HISS predicts that an interstitial C defect in the near-interface region of an Al$_2$O$_3$/4H-SiC(0001) stack (C-face (000-1) 4H-SiC/a-Al$_2$O$_3$ interface 2, 0.5 Å on the Al$_2$O$_3$ side, bonded to 1 C + 3 Si in the +2 state and to 2 Al + 1 C + 1 Si in the -4 state) (remark: one site in one model; includes a wider rearrangement of the stack; involves a charge that breaks a bond of the interface's own; not converged with the cell's size; its depth differs with its charge; the same calculation in HSE06 missed its lab check) has an effective correlation energy U (charge 0) of 1.35 eV. a mean-field microkinetic model on rev-vdW-DF2 (worse than guessing on published processes) predicts that thermal ALD of Ni on Ni(111) from Ni(acac)2, then CH3CH2I, then H2 (doses: 10 Pa for 2 s then 100 Pa for 10 s then 100 Pa for 10 s, with 5 s purges, acac: acetylacetonate) (remark: this model missed its lab check; may miss an oxide, with no Hubbard U; the model has no sink for the precursor's carbon, so any that stays limits growth; the precursor may go on decomposing, so the real window may end far lower; the film may be impure) has a lowest temperature of the ALD window (scanned from 50 to 400 °C) of 200 °C.